compound & symmetry & functional & result \\
\hline
rhombohedral Ti$_3$N$_2$ (titanium nitride) & No. 167 & optB86b-vdW & density of states within about 0.2 eV of the Fermi level 0.431 states/eV per atom \\
cubic Hf$_2$LiGa intermetallic & No. 225 & HSE06 & density of states within about 0.2 eV of the Fermi level 0.408 states/eV per atom; mean Fermi velocity 4.230 10⁵ m/s \\